Formula  Symmetry  Case  Functional  Remark  Result
FeB4  Pnnm  (010) surface, ending in Fe over B  DFT-r2SCAN  -  work function 3.82 eV
SrCaCu(PO4)2  P-1  (01-1)-oriented surface, O termination above O and CuO2  DFT-r2SCAN  -  moment within spheres of topmost atoms (Cu) 0.63 μB
monoclinic HfO2  P21/c  vacancy of O next to interstitial H  DFT-HSE06  -  binding energy (positive if they attract) (Fermi level at the host's own trapped hole's level) -0.24 eV; binding energy (positive if they attract) (Fermi level at the conduction band's bottom) 0.59 eV
Rb2Ni(SeO4)2·6H2O  P21/c  (100) surface, ending in O over O and RbH3, from the bulk band edges  r2SCAN+U  -  ionization energy 6.86 eV
Ba2Hf3O8  C2/m  oxygen vacancy (V_O), 8j, frac. coords. 0.09 0.22 0.89  r2SCAN with HSE06 band edges  -  emission width at 300 K (hole capture at charge +1) 0.61 eV
ScSiSe3  R-3  bromine incorporated on the selenium sublattice (Br_Se)  DD-RSH-CAM  -  transition level above valence band (+1/0) 2.26 eV; transition level below conduction band (+1/0) 0.11 eV
Zn2SiTe4  P-42m  -  r2SCAN+rVV10  -  exfoliation energy 14.8 meV/Å²; exfoliation energy 88 meV/atom; exfoliation energy from a better stacking 18.2 meV/Å²
Y5MgZn4  P4/mmm  (101)-oriented surface, YZn termination above YZn and YMg  DFT-r2SCAN  -  surface energy 1.34 J/m2
Ag2CdSnS4  I-42m  silver on the cadmium site (Ag_Cd), under the most favorable growth conditions for the defect  r2SCAN+rVV10 with HSE06 band edges  -  formation energy with Fermi level at valence band top (charge 0) 0.81 eV; formation energy with Fermi level at valence band top (charge -1) 0.98 eV
BaZr0.2Si0.8(PO4)2  C2/m  random substitutional alloy  DFT-r2SCAN  -  mean nearest neighbour distances (Zr–O) 2.06 Å; mean nearest neighbour distances (Si–O) 1.77 Å
Si(CN2)2  Pn-3m  (100) surface, ending in half a plane of Si over 2 N  DFT-r2SCAN  -  outer atoms move out from slab middle (Si) 0.02 Å
BaZnPF  P4/nmm  phosphorus vacancy (V_P)  DD-RSH-CAM  further charges may be stable  transition level above valence band (+3/+2) 0.12 eV; transition level below conduction band (+3/+2) 1.63 eV; transition level above valence band (+2/+1) 0.29 eV; transition level below conduction band (+2/+1) 1.45 eV; transition level above valence band (+1/0) 1.73 eV; transition level below conduction band (+1/0) 0.01 eV
TiO2  P42/mnm  Ru migration by the interstitial mechanism, rutile, charge +2  DFT-HSE06  The test that the top is a first-order saddle didn't settle  migration barrier (along [0 0 1]) 3.10 eV
Tl2PbNb2O7  C2/m  -  r2SCAN+rVV10  -  energy above hull 1 meV/atom; cohesive energy 5.63 eV/atom; density 8.44 g/cm³; formation energy with spin-orbit coupling -2.126 eV/atom
Ca2Ta2O7  C2/m  (021)-oriented surface, O termination above O, from the bulk band edges  DFT-HSE06  -  ionization energy 8.78 eV
bromellite (BeO)  -  neutral beryllium vacancy (V_Be), under beryllium-rich conditions  DFT-r2SCAN  -  unrelaxed formation energy 10.10 eV; change of net moment 2 μB